Simulation summary

Crystal; Symmetry; Theory; ΔHf [eV atom⁻¹]; measured
monoclinic CsSe3Te; P2_1/c; r2SCAN+rVV10; -0.57; -
Ba8Fe8O21; P1; r2SCAN+U; -2.30; -
hexagonal AsC4GeTi6; P-6m2; DFT-r2SCAN; -0.98; -
tetragonal Hf2NbTe2; I4/mmm; r2SCAN+rVV10; -0.69; -
cubic Dy2O7Pt2; Fd-3m; DFT-HSE06; -2.10; -
orthorhombic In5Mg7; Cmmm; DFT-r2SCAN; -0.13; -
tetragonal CaCu9Ga4; I4/mcm; DFT-r2SCAN; -0.20; -
chalcopyrite CuGaSe2; -; r2SCAN+rVV10; -0.56; formation enthalpy -316.6 kJ/mol
cubic Ga4GeS4; Pa-3; r2SCAN+rVV10; -0.69; -
orthorhombic Ga3Nb2; Fdd2; DFT-r2SCAN; -0.35; -
Sr4V2O9; P-3c1; DFT-r2SCAN; -2.87; -
orthorhombic Ca2IrSr; Cmcm; DFT-r2SCAN; -0.27; -
Pr3SbTe2; Immm; DFT-PBEsol; -1.41; -
orthorhombic GeKNaO3; Pna2_1; DFT-r2SCAN; -1.94; -
Bi4GeS4; P-3m1; r2SCAN+D4; -0.24; -
trigonal Br14K6Mn3; P3; r2SCAN+rVV10; -1.51; -
orthorhombic La2O5Sc2; Imma; DFT-r2SCAN; -3.46; -
rhombohedral Ge2MgNiO6; R3; DFT-r2SCAN; -1.96; -
orthorhombic AsInO3; Pnma; r2SCAN+rVV10; -1.58; -
orthorhombic Cd2RhTh; Cmcm; DFT-r2SCAN; -0.55; -
TiNiSi-type AlHoPd; -; DFT-r2SCAN; -0.94; -
tetragonal Te2V3; I4/mmm; r2SCAN+rVV10; -0.26; -
orthorhombic Ca2SiZn; Amm2; DFT-r2SCAN; -0.43; -
cubic Ba3O4Sr; Pm-3m; DFT-r2SCAN; -2.78; -
hexagonal NiSi3Th2; P-6m2; DFT-r2SCAN; -0.81; -
orthorhombic CrIS; Pmmn; r2SCAN+rVV10; -0.86; -
orthorhombic OSc2Se2; Pnma; DFT-r2SCAN; -2.54; -
hexagonal AsGaOSr; P6_3mc; DFT-HSE06; -1.70; -
monoclinic SnTe3; P2_1/m; r2SCAN+rVV10; -0.08; -
triclinic Ga3N5Sr3; P-1; DFT-r2SCAN; -0.77; -
monoclinic CO5Ti4; C2/m; DFT-r2SCAN; -2.75; -
orthorhombic CsF6GaMg; Imma; r2SCAN+rVV10; -3.37; -